Simulation summary

With HSE06, we obtain for Cs2 Cu2 Sn1 Te4 [C222, no. 21] a formation energy per atom of -0.61 eV per atom.